Simulation summary

PBEsol on r²SCAN+rVV10 geometries gives a freestanding (111)-oriented cubic Fm-3m HfO$_{2}$ thin film with a thickness of 5 cation layers (1 HF adsorbed on each surface per 44 Å² cell) (remark: not checked against measurements) a bulk energy difference ΔE, parent phase minus monoclinic (P21/c) phase of 203.4 meV per cation.
PBEsol on r²SCAN+rVV10 geometries predicts that a free-standing (011) film of 10 cation layers cut from polar orthorhombic (Pca21) ZrO2 (polar axis c, bare) (remark: not checked against measurements) has a bulk energy difference ΔE, parent phase minus monoclinic (P21/c) phase of 52.3 meV per cation.